Computed values

| crystal | space group | functional | remark | ΔHf [eV/atom] | experimental value |
|---|---|---|---|---|---|
| Ga3V3N8 | P-6 | DFT-LDA | doubtful: it includes the strain energy of another functional's geometry | -0.65 | - |
| Mo4S3Se4Te | Cm | PBE+D3(BJ) | - | -0.73 | - |
| HfMoTi2O8 | Cmm2 | DFT (PBE) | - | -2.77 | - |
| Ca2CdZnO4 | Pmm2 | MACE-MPA-0 (machine-learned potential) | - | -2.17 | - |
| Cd4SeTe3 | R3m | DFT (PBE) | - | -0.59 | - |
| MgCd2ZnO4 | Pm | DFT (PBEsol) | - | -1.53 | - |
| BaAu2 | P6/mmm | PBE+D3 | - | -0.64 | - |
| GdCu9In2 | P4/mbm | PBE+U | - | -0.13 | - |
| NaLiTa2O6 | R3 | rSCAN | doubtful: it includes the strain energy of another functional's geometry | -2.87 | - |
| 15R-ZnS | R3m | rev-vdW-DF2 | doubtful: it includes the strain energy of another functional's geometry | -0.92 | ZnS (phase not stated): formation enthalpy -205.6 kJ/mol (298 K) |
| MoReTe4 | P-6m2 | PET-OMat-S (machine-learned potential) | doubtful: it includes the strain energy of another functional's geometry | -0.03 | - |
| Mn3Te4 | R-3m | rev-vdW-DF2 | - | -0.07 | - |
| CrBr2 | P-3m1 | PET-OMat-S (machine-learned potential) | doubtful: it includes the strain energy of another functional's geometry | -0.73 | CrBr2 (monoclinic, C2/m): formation enthalpy -72.2 kcal/mol, or -1.04 eV/atom (298 K) |
| InGa3Al2N6 | Cm | PET-OMat-S (machine-learned potential) | - | -0.70 | - |
| LuLa4Sc3Si4 | C2/m | PET-OMAD-S (machine-learned potential) | - | -0.59 | - |
| PbGeH8 | Amm2 | DFT-LDA | - | 0.13 | - |
| Ti3Co3SnSi2 | P-62m | MACE-MPA-0 (machine-learned potential) | - | -0.63 | - |
| Mg4CuO5 | I4/m | DFT (r2SCAN) | - | -2.48 | - |
| RbNa2MnF5 | P4/mbm | PBE+U | - | -2.81 | - |
| Sr2VMoO6 | Fm-3m | DFT (r2SCAN) | not the ground state; doubtful | -2.84 | - |
| SiCO4 | P2 | DFT (r2SCAN) | doubtful: it includes the strain energy of another functional's geometry | -1.95 | - |
| Mg2SiO4 | Pbam | SevenNet-l3i5 (machine-learned potential) | - | -2.64 | Mg2SiO4 (Pnma): formation enthalpy -2174 kJ/mol (298 K) |
| ZrPtP2Cl2 | Pm | PBE+D3(BJ) | - | -0.88 | - |
| MgZn3S3Se | Pm | revPBE | doubtful: it includes the strain energy of another functional's geometry | -0.89 | - |